Compound	Symmetry	Method	Remark	Result
PdIBr	P21	HSE06+D3	-	computed E<sub>g</sub>^dir 1.43 eV; calculated density 6.32 g/cm^3; energy above the convex hull of competing phases 10 meV per atom
Er4HgSn4Se11	C2/m	GGA-PBEsol	4f levels left out	computed E<sub>g</sub>^dir 1.16 eV
trigonal BaLi<sub>2</sub>O<sub>8</sub>W<sub>2</sub>	P-3	HSE06 hybrid DFT	-	computed E<sub>g</sub>^dir 6.76 eV
orthorhombic AsBeK	Pnma	HSE06 hybrid DFT	-	computed E<sub>g</sub>^dir 2.25 eV; calculated density 2.77 g/cm^3; energy above the convex hull of competing phases -93 meV per atom